| Compound | Space group | Case | Method | Remark | Result |
|---|---|---|---|---|---|
| ruthenium | P63/mmc | (0001) cleavage through a layer of interstitial B, 3.95 B per nm² or 1 per 4 primitive cells of the plane, neutral cell, cut between atomic planes 2.13 Å apart | DFT (r2SCAN) | not checked against measurements | change in the work of rigid separation from the pure host value, per boron atom -0.60 eV; theoretical cohesive strength for rigid-block separation 38.1 GPa; relative change in maximum cleavage stress compared with the pristine crystal -3.9 % |
| aluminum nitride | P63mc | (10-10) cleavage with B replacing Al atoms at the fracture plane, wurtzite structure, 1.62 B per nm² or 1 per 4 primitive cells of the plane, neutral cell, cut between atomic planes 1.79 Å apart, with Al and N outermost on both sides | PBEsol on rescaled r2SCAN geometries | not checked against measurements | change in the work of rigid separation from the pure host value, per boron atom -0.19 eV; rigid-block cohesive strength estimated at the separation of maximum traction in r2SCAN 42.5 GPa; relative change in peak traction compared with the pure crystal, estimated at the r2SCAN peak opening 1.1 % |